Calculated properties

With PBEsol at r²SCAN's lattice, we obtain for a nearest-neighbor Nᵢ–Sc_{Ga} pair in hexagonal gallium nitride (charge state +2, Cs symmetry) a N-N bond distance at the defect site of 1.191 Å. Calculations on a nearest-neighbor Nᵢ–Nᵢ pair in wurtzite aluminum nitride (charge state +2, Cs symmetry) with DFT-r2SCAN yield a shortest N–N bond length at the defect of 1.274 Å and a total spin magnetic moment of 0 μ_B.